Formula; Symmetry; Case; Functional; Remark; Result
orthorhombic Lu₂O₂Te; Amm2, #38; -; DFT-PBEsol; -; "ρ_calc 9.01 g/cm3; energy above the convex hull of competing phases 34 meV atom⁻¹"
monoclinic Ba₂Sr₂Ni₈V₇MoO₃₂; C2, #5; -; r2SCAN+U; -; bulk elastic modulus 100 GPa
Tl4Sr3O5; C2/m; -; the study of doping limits (r2SCAN+rVV10, against HSE06's band edges); -; n-type pinning energy below the CBM 0.72 eV
orthorhombic Ba₃ZnO; Pnma, #62; (100) facet; DFT (r2SCAN); on (100), N next to Ba, H to Ba and O; "kinetic barrier to dissociation of surface-bound NH₃ with the r2SCAN meta-GGA 0.36 eV; DFT-r2SCAN transition-state energy for bond cleavage in NH₃ -0.19 eV"
rhombohedral LiAg₂GaAl₂O₆; R-3m, #166; (01-15) facet; DFT (r2SCAN); -; surface energy σ 1.02 J/m^2
BaHfGe3O9; P-6c2; interstitial H; r2SCAN, against HSE06's band edges; -; "E_C − E_D 1.47 eV; acceptor energy level E_A measured from the top of the valence band 4.08 eV; ionization energy of the deepest defect level, measured from the nearer band edge 1.47 eV; formation energy of H_i⁺ at the VBM relative to H₂ gas -2.41 eV"
triclinic Zr₅Ge₄; P1, #1; temperature: 1200; PET-MAD; -; thermal expansion anisotropy (α_max − α_min along the cell axes) from 300 K to 1200 K in MD with a universal potential 1.3 ppm/°C
NaAu5; P6/mmm; -; DFT (r2SCAN); -; cell volume per atom 20.5 A^3/atom
tetragonal Sc₄Ru₃In; P4/mmm, #123; -; DFT (r2SCAN); -; "modulus of elasticity in shear 55 GPa; modulus of elasticity 145 GPa"
Ta3P; I-42m; (001) surface; r2SCAN+rVV10; -; work function 3.63 eV
tetragonal Ba₄La₂Cu₅TaO₁₄; P4/mbm, #127; (101) facet; DFT-PBEsol; perhaps lowered by a distortion; surface energy σ 1.04 J/m^2
ThCu2Zn9; I41/amd; -; DFT (r2SCAN); -; net spin moment 0.00 Bohr magnetons per atom
orthorhombic CrP₂; Cmc2₁, #36; -; DFT (r2SCAN); -; E_f -0.33 eV per atom
tetragonal ScPa₃N₄; P4/nmm, #129; -; DFT (r2SCAN); -; bulk elastic modulus 224 GPa
hexagonal CrCo₂; P6₃/mmc, #194; (0001) facet, slab: large; RPBE; -; "C adsorption energy (RPBE) 2.00 eV; O adsorption energy (RPBE) -0.11 eV; RPBE adsorption energy of C relative to that of O 2.11 eV"
tetragonal ordered Sn₀.₀₂₅Ge₀.₆₂₅Si₀.₃₅; P-4, #81; (100) facet; DFT (r2SCAN); -; surface energy σ 1.23 J/m^2